Calculations on the (11-20) surface of In3AlN4 (R-3m) (6.4 Å film) with r2SCAN yield a surface energy per unit area of 1.7 J m-2.
Calculations on hexagonal MgB2 (10-11) (12.7-Å-thick slab) with r²SCAN+rVV10 yield a surface energy per unit area of 2.1 J m-2.
Calculations on the (100) surface of Cu2InAlSe4 (I-42m) (14.2 Å film) with PET-OMat-S (machine-learned potential) yield a surface energy per unit area of 0.6 J m-2.
With LDA, we obtain for MnFeSn4 (100) (I422) (9.7-Å-thick slab) (remark: doubtful: it includes the strain energy of another functional's geometry) a surface energy per unit area of 1.4 J m-2.
Calculations on Pb2HgS2I2 (010) (C2/m) (8.9-Å-thick slab) with HSE06 yield a surface energy per unit area of 0.1 J m-2.
Calculations on YPt2Ge (110) (Pnma) (7.6-Å-thick slab) with HISS (remark: doubtful: it includes the strain energy of another functional's geometry) yield a surface energy per unit area of 1.4 J m-2.
With PET-OMat-S (machine-learned potential), we obtain for the (110) surface of Ti3MoN2 (C2/m) (11.3 Å film) a surface energy per unit area of 2.1 J m-2.
With HSEsol, we obtain for CoPtNi2 (110) (P4mm) (7.4-Å-thick slab) (remark: doubtful: it includes the strain energy of another functional's geometry) a surface energy per unit area of 2.0 J m-2.
With SevenNet-l3i5 (machine-learned potential), we obtain for BiGaTeO6 (11-20) (P312) (7.8-Å-thick slab) a surface energy per unit area of 1.0 J m-2.
Calculations on KMnO4 (001) (Pnma) (3.7-Å-thick slab) with PET-MAD-S 1.6 (machine-learned potential) yield a surface energy per unit area of 0.2 J m-2.
Calculations on the (100) surface of Pb5Se2Te3 (I4/mmm) (6.7 Å film) with PET-OMat-S (machine-learned potential) yield a surface energy per unit area of 0.4 J m-2.
Calculations on InAlSbAs (11-20) (P3m1) (8.6-Å-thick slab) with N12 (remark: doubtful: it includes the strain energy of another functional's geometry) yield a surface energy per unit area of 0.4 J m-2.
With MS0, we obtain for the (110) surface of MoRh (P4/mmm) (7.7 Å film) (remark: doubtful: it includes the strain energy of another functional's geometry) a surface energy per unit area of 3.2 J m-2.
Calculations on TiAu3Zn2 (110) (P4/mmm) (4.3-Å-thick slab) with PET-OMat-S (machine-learned potential) yield a surface energy per unit area of 0.9 J m-2.
Calculations on LaAg2Zn (11-20) (R-3m) (9.1-Å-thick slab) with PBEsol yield a surface energy per unit area of 1.0 J m-2.
Calculations on Y3GaSe2 (010) (Immm) (11.5-Å-thick slab) with r²SCAN+rVV10 (remark: doubtful: it includes the strain energy of another functional's geometry) yield a surface energy per unit area of 0.9 J m-2.